DFT results

r2SCAN gives Cu₂Ga₂SeS₃ (space group C2, No. 5) a Cu 3d electron count per atom (filled states) of 9.8, a band center ε_3d − E_VBM of occupied Cu states of -1.84 eV, a Ga 4s electron count per atom (filled states) of 1.0, a band center ε_4s − E_VBM of occupied Ga states of -8.45 eV, a Ga 4p electron count per atom (filled states) of 1.7 and a Se 4p electron count per atom (filled states) of 4.6.
r2SCAN predicts that Ba2YReO6 (space group Fm-3m) has a Ba 5p electron count per atom (filled states) of 5.9, an occupied Ba 5p band centre relative to EF of -13.20 eV, an Y 4d electron count per atom (filled states) of 1.3, an occupied Y 4d band centre relative to EF of -4.79 eV, a Re 5d electron count per atom (filled states) of 4.3 and an occupied Re 5d band centre relative to EF of -5.01 eV.